{"compound": "crystalline InGaZnO4 (R3m) containing 4.9×10²⁰ cm⁻³ of substitutional Ta on 4% of the Ga positions", "system": "crystal with Ga and Zn in separate layers, periodic array of neutral dopants, at the undoped r2SCAN lattice, no spin-orbit coupling", "method": "LAK on r2SCAN geometries", "remark": "not checked against measurements", "mean energy of the lowest Ta d manifold in the conduction band above the VB edge [eV]": 3.90, "E_d,min − E_V for the lowest Ta d level in the conduction band [eV]": 3.85, "upper edge of the lowest Ta d-derived band in the conduction band, above the VBM [eV]": 3.93, "filling of the lowest Ta d level in the conduction band [%]": 0.0, "Ta site-projected fraction of the lowest Ta d-like CB state [%]": 68}